Computed values

skippenite (Bi₂TeSe₂) (R3̄m), pair of Bi_Te and Te_Bi antisite defects, charge: 0 | r²SCAN+rVV10 | formation energy of a close antisite pair 2.27 eV
orthorhombic Pt₃Si, pair of Pt_Si and Si_Pt antisite defects, charge: 0 | DFT-r2SCAN | formation energy of a close antisite pair 1.89 eV
m-tantalum trisulfide, pair of S_Ta and Ta_S antisite defects, charge: 0 | r²SCAN+rVV10 (remark: ends as another defect, in which an exchanged atom lies far from the site that it was given) | formation energy of a close antisite pair 3.34 eV
GaMo4S8 (F-43m), Ga and Mo on each other's sites, charge: 0 | DFT-r2SCAN | formation energy of a close antisite pair 3.11 eV
Cu3Au-type TiPt₃, pair of Pt_Ti and Ti_Pt antisite defects, charge: 0 | DFT-r2SCAN | formation energy of a close antisite pair 1.75 eV
monoclinic aluminium niobate, pair of Al_Nb and Nb_Al antisite defects, charge: 0 | DFT-r2SCAN | formation energy of a close antisite pair 1.39 eV
tetragonal Ba₂US₆ (P4₂/nmc), pair of Ba_U and U_Ba antisite defects, charge: 0 | r²SCAN+rVV10 | formation energy of a close antisite pair 2.39 eV
triclinic cupric arsenate (Cu₃(AsO₄)₂) (P1̄), pair of As_Cu and Cu_As antisite defects, charge: 0 | DFT-r2SCAN | formation energy of a close antisite pair 3.76 eV
orthorhombic Dy(SeO₃)Cl (Pnma), pair of Cl_O and O_Cl antisite defects, charge: 0 | DFT-r2SCAN | formation energy of a close antisite pair 2.88 eV
orthorhombic Sc₉Te₂ (Cmc2₁), pair of Sc_Te and Te_Sc antisite defects, charge: 0 | DFT-r2SCAN | formation energy of a close antisite pair 2.00 eV
tetragonal Mg₁₅ZnO₁₆ (P4/mmm), pair of Mg_Zn and Zn_Mg antisite defects, charge: 0 | DFT-r2SCAN | formation energy of a close antisite pair -0.01 eV
pentlandite-type Co₈PdS₈, pair of Co_Pd and Pd_Co antisite defects, charge: 0 | DFT-r2SCAN | formation energy of a close antisite pair 0.70 eV
YAlGeO5 (Pbam), Al and Ge on each other's sites, charge: 0 | DFT-r2SCAN | formation energy of a close antisite pair 0.29 eV
MgCuAl4 (Cmcm), Al and Mg on each other's sites, charge: 0 | DFT-r2SCAN | formation energy of a close antisite pair 0.65 eV
triclinic nickel metavanadate (NiV₂O₆) (P1̄), Ni–V exchange defect, charge: 0 | r²SCAN+U | formation energy of a close antisite pair 1.62 eV
tetragonal LaRu₂Ge₂ (I4/mmm), pair of Ge_Ru and Ru_Ge antisite defects, charge: 0 | DFT-r2SCAN | formation energy of a close antisite pair 3.48 eV